Calculated properties

compound  symmetry  case  method  remark  result
V4SiC2P  P-6m2  -  HSE06  -  volume 10.8 Å³/atom
hafnium tin sulfide HfSnS4  Cmmm  -  TM  -  formation energy -0.97 eV/atom
strontium silver fluoride SrAgF4  I4/mcm  same cell size and shape as CaAgF4  PBEsol  without LO-TO splitting  highest zone-center phonon 474 cm-1
Zr3PdZn2 intermetallic  P4/mmm  -  r2SCAN  -  elastic constant C33 146.3 GPa; elastic constant C44 45.03 GPa; Drude plasma energy (mean over directions) 3.529 eV; Drude plasma energy (in the basal plane) 3.546 eV; Drude plasma energy (along c) 3.495 eV; resistivity times mean free path, ρλ (mean over directions) 13.92 10⁻¹⁶ Ω m²
ordered SrRu2SiAs0.5P0.5  Amm2  -2% uniaxial deformation along [010]  MACE-MPA-0 (machine-learned potential)  -  volume 18.5 Å³/atom
Zr3Cu2NiGa3 intermetallic  P-62m  -  PET-OMat-S (machine-learned potential)  without LO-TO splitting  highest zone-center phonon 236 cm-1
calcium magnesium sulfide Ca2MgS3  P-3m1  -  LDA  -  hole mass (harmonic mean over directions) 0.485 m_e
LaBiGa2O6  R3  -  r2SCAN+D3(BJ)-ATM  -  volume 11.8 Å³/atom